With GGA-PBEsol, we obtain for ordered Mg0.5Cd0.5HOCl in P3m1, No. 156 a lowest optical phonon at the zone centre (negative if imaginary) of 31.32 cm⁻¹.

Calculations on VTi2Si3 in Amm2, No. 38 (at 8 GPa) with r²SCAN yield a lowest optical phonon at the zone centre (negative if imaginary) of 169.9 cm⁻¹.